DFT results

| Compound | Symmetry | Theory | Result |
|---|---|---|---|
| Ir2Co7Ni | P3m1 | PET-OMat-S (machine-learned potential) | isotropic shear modulus μ (Hill approximation) 106.3 GPa; modulus of elasticity (Hill average) 270.4 GPa; elastic stiffness c11 366.0 GPa; elastic stiffness c12 136.1 GPa; elastic stiffness c13 104.2 GPa; elastic stiffness c33 357.4 GPa |
| In5Te6 | C2/m | PET-OMAD-S (machine-learned potential) | isotropic shear modulus μ (Hill approximation) 18.56 GPa; modulus of elasticity (Hill average) 47.11 GPa; Hill-averaged Poisson ratio 0.269; polycrystalline longitudinal sound velocity 2.950 km s⁻¹; vt (polycrystal) 1.658 km s⁻¹; Debye temperature from elastic constants 176.9 K |